Computed values

* Mo₂W₅ in R3̄m, on the lattice of Ti2W5: HSE density of states N(E) averaged over approximately EF ± 0.2 eV 0.344 states/eV per atom
* NaPbTlBr6 in P312: r²SCAN density ρ 4.925 g/cm³, average distance from each atom to its closest neighbor 2.840 Å, a-axis lattice constant 7.353 Å, cell parameter along the c axis 6.582 Å, mean bond length between the Na site and its 6 nearest neighbours 3.048 Å
* K₂CdSnS₄ in I4̄, at 2 GPa: optB88-vdW V/N 26.8 A^3/atom
* Cu₂ZnGeTe₃Se in P1: HSE V/N 26.1 A^3/atom